Computed values

Within DFT (PBEsol), Ga₄InN₅ (R3̄m) (-1% equibiaxial strain in (0001)) is found to have a lattice constant a of 3.014 Å, a lattice constant c of 37.58 Å, a density of 7.813 g/cm³, a mean distance to the nearest neighbour of 2.127 Å, a shortest distance from N to its first shell of neighbours of 2.101 Å and a longest distance from N to its first shell of neighbours of 2.261 Å. Within DFT (PBE), Ni₂GeSi (Pmn2₁) is found to have a lattice constant a of 3.393 Å, a lattice constant b of 5.331 Å, a lattice constant c of 5.737 Å, a density of 6.979 g/cm³, a mean distance to the nearest neighbour of 2.322 Å and a shortest distance from Si to its first shell of neighbours of 2.279 Å.